Simulation summary

compound  system  theory  remark  result
amorphous Al₂O₃ with 7.2 OH groups/nm²  C atom (in a molecule with no bond to the surface; bonded to 3 H and Si; C-Si 1.86 Å; one of 2 alike) of intact adsorbed SiMe3Cl, θ = 0.90 nm⁻²  r²SCAN ΔSCF on r²SCAN+rVV10 geometries  not checked against measurements; one small patch, and a learned potential made the glass; the surface is metastable, as it has a lower form; at best metastable, as a reacted form is lower  core-level C 1s binding-energy shift (relative to C bonded to 3 H and Si in gaseous SiMe3Cl) -0.89 eV; initial-state part of the C 1s shift (relative to C bonded to 3 H and Si in gaseous SiMe3Cl) -0.02 eV; final-state (screening) part of the C 1s shift (relative to C bonded to 3 H and Si in gaseous SiMe3Cl) -0.87 eV
TiN(100) (clean surface)  C atom (bonded to 3 H and Al, and to Ti of the surface; one of 2 alike) of intact adsorbed AlMe3, θ = 0.86 nm⁻²  RPBE ΔSCF on r²SCAN+rVV10 geometries  not checked against measurements; the hole is probably overscreened in this small cell  core-level C 1s binding-energy shift (relative to C bonded to 3 H and Al in gaseous AlMe3, after adding the adsorbate-free surface's work function) -2.41 eV
Mo(110), with half a layer of O in threefold hollows (2×1)  C atom (in C2H5S; bonded to 2 H, C and S) of reacted EtSH (split into C2H5S (on Mo) and H (on Mo)), coverage 0.89 per nm²  PBEsol ΔSCF on r²SCAN+rVV10 geometries  not checked against measurements; other products may be lower  core-level C 1s binding-energy shift (relative to C bonded to 2 H, C and S in gaseous EtSH, after adding the adsorbate-free surface's work function) -1.77 eV
clean NiSi(010) (Pnma setting, b the shortest axis)  C atom (bonded to H, C and S, and to Si of the surface) of intact adsorbed thiophene, θ = 0.89 nm⁻²  PBEsol ΔSCF on r²SCAN+rVV10 geometries  not checked against measurements; the thin slab distorts; the surface is metastable, as it has a lower form  core-level C 1s binding-energy shift (relative to C bonded to H, C and S in gaseous thiophene, after adding the adsorbate-free surface's work function) -1.12 eV
hydroxylated monoclinic HfO₂(-111) surface (2.3 terminal OH/nm², 2.3 bridging OH/nm²)  C atom (bonded to 3 H and O; one of 4 alike) of intact adsorbed Hf(OMe)4, θ = 0.76 nm⁻²  PBEsol ΔSCF on r²SCAN+rVV10 geometries  not checked against measurements; a bond of the surface opens  core-level C 1s binding-energy shift (relative to C bonded to 3 H and O in gaseous Hf(OMe)4) -0.86 eV
bare C54-TiSi2(001)  C atom (bonded to 3 F and C; C-F 1.34 to 1.35 Å, C-C 1.52 Å) of intact adsorbed hexafluoroacetylacetone (enol), coverage 0.64 per nm²  RPBE ΔSCF on r²SCAN+rVV10 geometries  not checked against measurements; the thin slab distorts; the surface is metastable, as it has a lower form  core-level C 1s binding-energy shift (relative to C bonded to 3 F and C in gaseous Hhfac, 1.32, 1.34, 1.35 and 1.54 Å from its heavy neighbours, after adding the adsorbate-free surface's work function) -2.59 eV
SiO₂ on 4H-SiC(0001) and (000-1)  C atom (bonded to 4 Si at 1.85 to 1.90 Å; 3.2 Å from the defect's centre; 1.4 Å into the 4H-SiC from the interface at the Si face (0001) of 4H-SiC) at Si on C's site (charge 0; 1.1 Å into the 4H-SiC from the interface at the Si face (0001) of 4H-SiC) in a stack  HSE06 ΔSCF  atoms' shifts narrowly missed their lab check; one small model of the interface  core-level C 1s binding-energy shift (relative to the same atom without the defect) -0.09 eV
hydroxyl-covered monoclinic ZrO₂(-111) with a bridging OH density of 4.5 × 10¹⁴ cm⁻²  C atom (in C7H12HfNO; bonded to H, 2 C and Hf; one of 5 alike) of the adsorbed product of the step O-Hf(C5H5)(NMe2)2* + H2O → O-Hf(C5H5)(NMe2)(OH)* + HNMe2 (earlier: HfCp(NMe2)3 binds at O-H and loses NMe2 as HNMe2), θ = 0.75 nm⁻²  HSE06 ΔSCF on r²SCAN+rVV10 geometries  not checked against measurements; the product may have lower forms  core-level C 1s binding-energy shift (relative to C bonded to H, 2 C and Hf in gaseous HfCp(NMe2)3) -0.37 eV
H_fcc/Ru(0001) at θ_H = 1  C atom (in C4HF6; bonded to 3 F and C) of reacted hexafluorobutadiene (turned into C4HF6 (with H from the slab, on Ru)), θ = 0.99 nm⁻²  PBEsol ΔSCF on r²SCAN+rVV10 geometries  not checked against measurements; other products may be lower  core-level C 1s binding-energy shift (relative to C bonded to 2 F and C in gaseous C4F6, after adding the adsorbate-free surface's work function) 0.12 eV
NiAl(110) (clean surface)  C atom (in C6H18N3Si; bonded to 3 H and N; one of 6 alike) of reacted SiH(NMe2)3 (split into C6H18N3Si (on Al and Ni) and H (on Ni)), θ = 1.08 nm⁻²  RPBE ΔSCF on r²SCAN+rVV10 geometries  not checked against measurements; other products may be lower; the hole is probably overscreened in this small cell  core-level C 1s binding-energy shift (relative to C bonded to 3 H and N in gaseous SiH(NMe2)3, after adding the adsorbate-free surface's work function) -0.58 eV
hydroxylated (0001) surface of wurtzite ZnO with 5.6 bridging OH groups per nm²  C atom (in C2H6Ga; bonded to 3 H and Ga; one of 2 alike) of the adsorbed product of the step O-H* + GaMe3 → O-GaMe2* + CH4, θ = 0.92 nm⁻²  HSE06 ΔSCF on r²SCAN+rVV10 geometries  not checked against measurements; the slab has an unscreened polarization field; the product may have lower forms  core-level C 1s binding-energy shift (relative to C bonded to 3 H and Ga in gaseous GaMe3) -2.57 eV
α-cristobalite SiO₂(101) surface with 4.9 single silanol groups per nm²  C atom (in C6H19HfInN3O2; bonded to 3 H and N; 1.3 Å above the adsorbate-free surface's top heavy atom) of the adsorbed product of the step In-O-H* + Hf(NMe2)4 → In-O-Hf(NMe2)3* + HNMe2 (earlier: InMe3 binds at O-H and loses Me as CH4, then H2O replaces the grafted group's Me with OH, releasing CH4 (twice)), θ = 0.61 nm⁻²  r²SCAN ΔSCF on r²SCAN+rVV10 geometries  not checked against measurements; the product may have lower forms  core-level C 1s binding-energy shift (relative to C bonded to 3 H and N in gaseous Hf(NMe2)4) -0.09 eV; initial-state part of the C 1s shift (relative to C bonded to 3 H and N in gaseous Hf(NMe2)4) 0.59 eV; final-state (screening) part of the C 1s shift (relative to C bonded to 3 H and N in gaseous Hf(NMe2)4) -0.68 eV
hydroxylated anatase TiO₂(001) at a terminal OH coverage of 4.7 nm⁻²  C atom (in C9H21O3Ti; bonded to H, O and 2 C; one of 3 alike) of the adsorbed product of the step O-H* + Ti(OiPr)4 → O-Ti(OiPr)3* + iPrOH, θ = 0.78 nm⁻²  HSE06 ΔSCF on r²SCAN+rVV10 geometries  not checked against measurements; the real surface's full reconstruction is left out; the product may have lower forms  core-level C 1s binding-energy shift (relative to C bonded to H, O and 2 C in gaseous Ti(OiPr)4) -0.59 eV
Si(100)-(2×1), with one Cl on each dimer atom  C atom (in C2H4O; bonded to H, O and C, and to Si of the surface) of reacted MeCHO (inserted into a surface Si-Si bond), coverage 0.85 per nm²  HSE06 ΔSCF on r²SCAN+rVV10 geometries  not checked against measurements; other products may be lower  core-level C 1s binding-energy shift (relative to C bonded to H, O and C in gaseous MeCHO) -3.13 eV
β-Si3N4(0001) with 6.0 NH2 and 6.0 NH per nm²  C atom (bonded to H and 2 C) of intact adsorbed hexafluoroacetylacetone (enol), coverage 0.67 per nm²  r²SCAN ΔSCF on r²SCAN+rVV10 geometries  not checked against measurements; at best metastable, as a reacted form is lower  core-level C 1s binding-energy shift (relative to C bonded to H and 2 C in gaseous Hhfac) -4.05 eV; initial-state part of the C 1s shift (relative to C bonded to H and 2 C in gaseous Hhfac) -2.84 eV; final-state (screening) part of the C 1s shift (relative to C bonded to H and 2 C in gaseous Hhfac) -1.21 eV
RuAl(110) (clean surface)  C atom (in CH3; bonded to 3 H, and to 2 Ru of the surface) of reacted GaMe3 (split into CH3Ga (on Ru), CH3 (on Ru) and CH3 (on Al and Ru)), θ = 1.00 nm⁻²  PBEsol ΔSCF on r²SCAN+rVV10 geometries  not checked against measurements; other products may be lower  core-level C 1s binding-energy shift (relative to C bonded to 3 H and Ga in gaseous GaMe3, after adding the adsorbate-free surface's work function) -0.86 eV